First-principles data

According to DFT (PBEsol), randomly placed Si vacancies in Ni3Si [Pm-3m] (5.8 per 100 lattice sites, or 23% of the Si sites, begun with parallel moments) has a root-mean-square displacement of the atoms from their lattice sites of 0.04 Å and a largest principal strain against the perfect crystal at equal volume (in any cell, uncertain by up to 2 points) of 0.7 %.

According to DFT (PBEsol), Mo randomly substituted for Al in Al [Fm-3m] (2.9 defects per 100 lattice sites) has a root-mean-square displacement of the atoms from their lattice sites of 0.06 Å and a largest principal strain against the perfect crystal at equal volume (in any cell, uncertain by up to 2 points) of 0.5 %.

At the DFT (PBEsol) level, randomly distributed C interstitials in Co1 Si2 [Fm-3m] (12.1 per 100 lattice sites, begun near sites of Co, with those atoms pushed between the sites instead) (remark: the lattice partly rebuilt itself on relaxing; a cell changed shape, which a film might not allow; not fully relaxed; cells with the interstitials begun elsewhere end lower) shows a root-mean-square displacement of the atoms from their lattice sites of 0.98 Å, a largest principal strain against the perfect crystal at equal volume (in any cell, uncertain by up to 2 points) of 3.6 %, a mean number of Si neighbors of an interstitial of 4.2 and a mean number of Co neighbors of an interstitial of 0.1.

At the DFT (PBEsol) level, Sb randomly substituted for Al in Al1 Ni1 [Pm-3m] (2.8 defects per 100 lattice sites, i.e. 6% of the Al sublattice) shows a root-mean-square displacement of the atoms from their lattice sites of 0.05 Å and a largest principal strain against the perfect crystal at equal volume (in any cell, uncertain by up to 2 points) of 0.2 %.

According to DFT (PBEsol), Sn randomly substituted for Ta in Ta [Im-3m] (3.0 defects per 100 lattice sites) has a root-mean-square displacement of the atoms from their lattice sites of 0.05 Å and a largest principal strain against the perfect crystal at equal volume (in any cell, uncertain by up to 2 points) of 0.2 %.

At the DFT (PBEsol) level, Rh randomly substituted for Ir in Ir [Fm-3m] (5.8 defects per 100 lattice sites) shows a root-mean-square displacement of the atoms from their lattice sites of 0.00 Å and a largest principal strain against the perfect crystal at equal volume (in any cell, uncertain by up to 2 points) of 0.0 %.

At the DFT (PBEsol) level, randomly placed Ag atoms on W sites in W [Im-3m] (12.0 per 100 lattice sites) shows a root-mean-square displacement of the atoms from their lattice sites of 0.06 Å and a largest principal strain against the perfect crystal at equal volume (in any cell, uncertain by up to 2 points) of 0.2 %.